VPd₂Cu [P4/mmm], (110) surface, slab thickness = 7.7 Å; DFT-r2SCAN; mean nearest-neighbour distance 2.527 Å; distance between the top and bottom atomic planes of the slab 5.895 Å; shortest interatomic contact 2.477 Å